DFT results

ScNi4Cd (F-43m, no. 216) by SOGGA => density of states within about 0.4 eV of the Fermi energy 0.822 states/eV per atom
SrCu3Si2 (10-10) (P63/mmc, no. 194), film thickness 7.0 Å by vdW-DF-cx => workfunction 3.80 eV
Hf3ZrSb2As2 (P3m1), neutral As interstitial, 32-atom cell, from the pure elements by r²SCAN+D3(BJ)-ATM+SOC (remark: doubtful: it includes the strain energy of another functional's geometry) => defect formation enthalpy ΔHf 3.04 eV
Ba2CuO4 (I4/mmm, no. 139) by r2SCAN meta-GGA => lattice parameter along the a axis 4.008 Å, lattice constant c 12.93 Å; vs expt.: Ba2CuO4 (I4/mmm): a = 3.85, c = 14.6 Å (film)
LaZrPd2 (110) (P4/mmm, no. 123), film thickness 4.7 Å by AM05 => workfunction 2.24 eV
B1 YbAs, Ti_{Yb}, sublattice concentration 1/16 by SOGGA => density of states within about 0.4 eV of the Fermi energy 0.199 states/eV per atom
Sc10Ga3Bi3 (P-62m, no. 189), V_{Bi}⁰, relative to the pure elements, supercell of 32 atoms by HSE06 hybrid DFT (remark: doubtful: it includes the strain energy of another functional's geometry) => defect formation enthalpy ΔHf 3.24 eV
InGa4AsSb4 (010) (Cm, no. 8), film thickness 8.6 Å by HISS (remark: doubtful: it includes the strain energy of another functional's geometry) => surface energy σ 0.55 J m-2
MgRh2 (P63/mmc, no. 194) by DFT (PBEsol) => average volume per atom 15.5 Å³/atom
RbAlO2 (I-42d, no. 122) by DFT (PBEsol) (remark: without LO-TO splitting) => top zone-centre optical mode 857 1/cm
MgIrGe (100) (P4/nmm, no. 129), film thickness 8.2 Å by HSE06 hybrid DFT => workfunction 4.31 eV
Mn2TiS4 (010) (Cm, no. 8), film thickness 4.8 Å by PET-OMat-S (machine-learned potential) => surface energy σ 0.55 J m-2
Sc3CoAu2 (P4/mmm, no. 123), Au_{Sc}⁰ (14-fold site), 24-atom supercell by DFT (PBEsol) => density of states within about 0.4 eV of the Fermi energy 0.660 states/eV per atom, spin polarisation in the vicinity of the Fermi level 1.74 %, total spin moment per cell 1.789 μ_B, largest local magnetic moment (spin contribution) 0.738 μ_B
GaAl4N2As3 (R3m), (11-20) surface, 5.5 Å film by HISS (remark: doubtful: the cells may differ in a second way, such as a distortion that only some of them made, so their differences needn't come from the stated change) => calculated minimum direct band gap 1.513 eV
K2PbZrSe4 (P2/m, no. 10) by optB86b-vdW => calculated largest energy gap near the Fermi level 0.422 eV, calculated occupied-unoccupied gap 0.422 eV
Sc2Cu2Zn3 (C2/m, no. 12), Cd_{Zn} (12-fold site), sublattice concentration 1/12 by r2SCAN meta-GGA => energy of substitution 0.43 eV
AlNbO4 (001) (P2/c, no. 13), film thickness 7.3 Å by HSE03 => calculated minimum direct band gap 4.008 eV
KNa2VO4 (100) (I-42m, no. 121), film thickness 8.6 Å by HSE03 => IP 6.97 eV
TiTa2Nb2 (100) (C2/m, no. 12), film thickness 20.0 Å by HISS => workfunction 3.78 eV
YMnGeO5 (P-1, no. 2), In_{Ge}, sublattice concentration 1/4 by HSE06 hybrid DFT => lattice parameter along the a axis 5.435 Å, cell length b 5.764 Å, lattice constant c 6.946 Å, mean dopant–neighbour distance over the 4 closest atoms 2.033 Å, ΔV/V (per-atom volumes) 0.699 %
InGa5Te4S2 (Cm) by r2SCAN meta-GGA => calculated largest energy gap near the Fermi level 1.233 eV, calculated occupied-unoccupied gap 1.233 eV
Ti2IrSi2 (C2/m), (010) surface, 7.7 Å film by r2SCAN meta-GGA => calculated VBM–CBM gap 0.00 eV
Ba3CrO5 (I4/mcm, no. 140), V_{Ba}⁰ (8-fold site), 36-atom supercell by PBE0 (remark: doubtful) => calculated largest energy gap near the Fermi level 1.911 eV
SrZnB2O5 (C2, no. 5), H_{i}⁰, relative to the pure elements, supercell of 27 atoms by MACE-MPA-0 (machine-learned potential) => defect formation enthalpy ΔHf 0.52 eV